Simulation summary

Crystal & Case & Theory & Remark & Result \\
\hline
the 180° domain wall on (010) in polar orthorhombic (Pca21) HfO2 & with the tetragonal pattern kept and the polar layers in register, strained across the polar axis by -1.5% along a and 0% along b & DFT-r2SCAN & not checked against measurements & wall energy 416.1 mJ/m²; barrier for the whole wall to move one step (with oxygen staying in its cation tetrahedron) 61.9 mJ/m²; change in polarization across the wall (with oxygen staying in its cation tetrahedron) 109.4 μC/cm² \\
180° wall between polar domains on the (10$\bar{1}$0) plane of wurtzite Ga$_{0.833}$Y$_{0.167}$N & IDB*-type inversion domain wall (zigzag), one random occupation of a 216-site cell & PBEsol on r2SCAN+rVV10 geometries & not checked against measurements & wall energy 223 mJ/m²; mean barrier for the wall to move one step, held flat 436 mJ/m² \\
180° wall between polar domains on the (21$\bar{3}$0) plane of wurtzite AlN & IDB* inversion domain boundary, kinks every 2½ unit cells, wall step by motion of these kinks, biaxial strain of +1% normal to the c axis & HSE06 on r2SCAN+rVV10 geometries & not checked against measurements & wall energy 268.8 mJ/m²; barrier for the whole wall to move one step 178.4 mJ/m² \\
the 180° domain wall on (10-10) in wurtzite Al0.333Ga0.667N & the zigzag inversion boundary IDB*, one random arrangement of 216 sites & r2SCAN on r2SCAN+rVV10 geometries & not checked against measurements & wall energy 311 mJ/m²; mean barrier for the wall to move one step, held flat 559 mJ/m² \\
the 180° domain wall on (110) in polar orthorhombic (Pca21) ZrO2 & with the tetragonal pattern reversed and the polar layers shifted by half a cell & LDA on r2SCAN+rVV10 geometries & not checked against measurements & wall energy 524.3 mJ/m²; barrier for the whole wall to move one step (with oxygen staying in its cation tetrahedron) 177.6 mJ/m² \\
the 180° domain wall on (11-20) in wurtzite GaN & the armchair inversion boundary, at -1% biaxial strain across the polar axis & DFT-PBEsol & not checked against measurements & wall energy 395.2 mJ/m²; barrier for the whole wall to move one step 329.5 mJ/m²; change in polarization across the wall 275.6 μC/cm² \\
180° wall between polar domains on the (10$\bar{1}$0) plane of wurtzite Al$_{0.667}$Mg$_{0.167}$Zr$_{0.167}$N & IDB*-type inversion domain wall (zigzag), one random occupation of a 216-site cell & HSE06 on r2SCAN+rVV10 geometries & not checked against measurements & wall energy 159 mJ/m²; mean barrier for the wall to move one step, held flat 299 mJ/m² \\
180° wall between polar domains on the (11$\bar{2}$0) plane of wurtzite ZnO & armchair domain wall between opposite polarities, -4% biaxial strain transverse to the polar axis & DFT-r2SCAN & not checked against measurements & wall energy 248.6 mJ/m²; barrier for the whole wall to move one step 218.9 mJ/m²; change in polarization across the wall 205.4 μC/cm² \\